Calculated properties

4H-SiC, titanium dopant on a silicon site paired with a vacancy on the carbon sublattice (Ti_{Si}–V_{C}), 4H polytype, charge -1, spin 1/2, on the hexagonal site of C and the quasi-cubic site of Si, about Cs symmetry, nucleus: C with 4 Si at 1.86 to 1.89 Å, 3.61 Å from the atom with the most spin, mean of 2 alike by PBEsol on HSE06 geometries => ¹³C isotropic hyperfine parameter a_iso 5.40 MHz, dipolar part of the ¹³C hyperfine interaction, (A∥ − A_iso)/2 1.73 MHz, local spin population from Voronoi analysis 0.015 electrons